Relaxed structures from a DFT study of these cases:
- Ru in place of one Mo atom 0.1 Å below the Mo/Si-terminated tetragonal MoSi2(110) surface
- Ru in place of one Mo atom 2.3 Å below the Mo/Si-terminated tetragonal MoSi2(110) surface
- Ru in place of one Mo atom 4.6 Å below the Mo/Si-terminated tetragonal MoSi2(110) surface

They can include metastable forms, forms that only their symmetry keeps from distorting, and reference structures, such as a clean host or a free molecule. Many lattices were held, and may come from another functional. Learned potentials proposed many of the starting structures, and made any amorphous part.

A slab (17 Mo, 1 Ru and 36 Si atoms), relaxed in rev-vdW-DF2 with the first 18 atoms held:
54
Lattice="7.8727 0 0 -3.9298 6.8142 0 0 0 24.9" pbc="T T F"
Si -0.647 1.121 5.5
Mo 1.969 1.136 5.5
Si 4.585 1.15 5.5
Mo -1.965 3.407 5.5
Si 0.651 3.421 5.5
Si 3.292 3.393 5.5
Si -3.283 5.693 5.5
Si -0.642 5.664 5.5
Mo 1.974 5.678 5.5
Mo 0 0 7.773
Si 2.616 0.014 7.773
Si -1.318 2.286 7.773
Si 1.322 2.257 7.773
Mo 3.938 2.271 7.773
Si -2.612 4.529 7.773
Mo 0.004 4.543 7.773
Si 2.62 4.557 7.773
Si 1.327 6.8 7.773
Mo 1.968 1.135 10.035
Si 4.587 1.148 10.047
Mo -1.963 3.408 10.035
Si 3.291 3.395 10.047
Mo 1.974 5.678 10.035
Si -0.648 1.125 10.051
Si 0.652 3.418 10.051
Si -3.28 5.69 10.051
Si -0.645 5.667 10.051
Si 2.619 0.007 12.325
Si -1.313 2.279 12.325
Si 1.318 2.264 12.325
Mo 3.938 2.271 12.302
Si -2.615 4.536 12.325
Mo 0.011 4.547 12.307
Si 2.62 4.557 12.316
Si 1.327 6.8 12.316
Mo 3.936 6.81 12.307
Mo 1.963 1.132 14.548
Mo -1.959 3.41 14.548
Si -0.64 1.124 14.628
Si 4.592 1.138 14.567
Si 0.644 3.419 14.628
Si 3.285 3.404 14.567
Si -3.278 5.697 14.628
Si -0.648 5.66 14.628
Mo 1.974 5.678 14.602
Ru 3.938 2.271 16.573
Mo 0.023 0.013 16.777
Mo -0.019 4.529 16.777
Si 2.64 0.077 16.886
Si 1.389 2.246 16.886
Si 6.488 2.296 16.886
Si 5.237 4.465 16.886
Si 2.617 4.562 16.917
Si 1.33 6.794 16.917

A slab (17 Mo, 1 Ru and 36 Si atoms), relaxed in rev-vdW-DF2 with the first 18 atoms held:
54
Lattice="7.8727 0 0 -3.9298 6.8142 0 0 0 24.9" pbc="T T F"
Si -0.647 1.121 5.5
Mo 1.969 1.136 5.5
Si 4.585 1.15 5.5
Mo -1.965 3.407 5.5
Si 0.651 3.421 5.5
Si 3.292 3.393 5.5
Si -3.283 5.693 5.5
Si -0.642 5.664 5.5
Mo 1.974 5.678 5.5
Mo 0 0 7.773
Si 2.616 0.014 7.773
Si -1.318 2.286 7.773
Si 1.322 2.257 7.773
Mo 3.938 2.271 7.773
Si -2.612 4.529 7.773
Mo 0.004 4.543 7.773
Si 2.62 4.557 7.773
Si 1.327 6.8 7.773
Si -0.646 1.12 10.042
Mo 1.971 1.137 10.042
Si 4.587 1.147 10.043
Mo -1.965 3.407 10.042
Si 0.652 3.418 10.043
Si 3.291 3.396 10.043
Si -3.284 5.694 10.042
Si -0.644 5.667 10.043
Mo 1.971 5.677 10.042
Mo 0 0 12.316
Si 2.62 0.008 12.32
Si -1.313 2.276 12.303
Si 1.319 2.264 12.32
Mo 3.948 2.277 12.316
Si -2.617 4.538 12.303
Mo -0.005 4.537 12.316
Si 2.624 4.55 12.32
Si 1.323 6.806 12.32
Ru -1.965 3.407 14.5
Si -0.645 1.117 14.612
Mo 1.959 1.13 14.555
Si 4.582 1.143 14.607
Si 0.658 3.42 14.607
Si 3.284 3.394 14.606
Si -3.286 5.697 14.612
Si -0.641 5.671 14.606
Mo 1.983 5.684 14.555
Mo -0.001 0 16.743
Mo 3.979 2.295 16.707
Mo -0.037 4.519 16.707
Si 2.609 0.049 16.91
Si 1.349 2.235 16.91
Si -1.324 2.294 16.881
Si -2.607 4.52 16.88
Si 2.593 4.58 16.91
Si 1.332 6.765 16.91

A slab (17 Mo, 1 Ru and 36 Si atoms), relaxed in rev-vdW-DF2 with the first 18 atoms held:
54
Lattice="7.8727 0 0 -3.9298 6.8142 0 0 0 24.9" pbc="T T F"
Si -0.647 1.121 5.5
Mo 1.969 1.136 5.5
Si 4.585 1.15 5.5
Mo -1.965 3.407 5.5
Si 0.651 3.421 5.5
Si 3.292 3.393 5.5
Si -3.283 5.693 5.5
Si -0.642 5.664 5.5
Mo 1.974 5.678 5.5
Mo 0 0 7.773
Si 2.616 0.014 7.773
Si -1.318 2.286 7.773
Si 1.322 2.257 7.773
Mo 3.938 2.271 7.773
Si -2.612 4.529 7.773
Mo 0.004 4.543 7.773
Si 2.62 4.557 7.773
Si 1.327 6.8 7.773
Si -0.649 1.125 10.042
Si 4.589 1.143 10.03
Si 0.653 3.418 10.042
Si 3.288 3.4 10.03
Si -3.281 5.689 10.042
Si -0.644 5.667 10.042
Mo 1.985 1.145 10.053
Mo 5.892 3.398 10.053
Mo 1.974 5.678 10.051
Si 2.612 0.001 12.319
Si -1.305 2.282 12.318
Si 1.309 2.26 12.318
Ru 3.938 2.271 12.29
Si -2.608 4.542 12.318
Mo 0.014 4.548 12.29
Si 2.621 4.557 12.322
Si 1.327 6.8 12.322
Mo 3.934 6.809 12.29
Mo 1.986 1.146 14.516
Mo 5.891 3.397 14.516
Mo 1.974 5.679 14.535
Si -0.64 1.121 14.61
Si 4.593 1.137 14.638
Si 0.645 3.422 14.61
Si 3.284 3.406 14.638
Si -3.28 5.698 14.61
Si -0.645 5.659 14.61
Mo 0.01 0.006 16.736
Mo 3.938 2.272 16.735
Mo -0.006 4.537 16.736
Si 2.607 0.037 16.88
Si 1.336 2.238 16.881
Si 6.54 2.305 16.88
Si 5.27 4.507 16.881
Si 2.605 4.584 16.893
Si 1.342 6.774 16.894
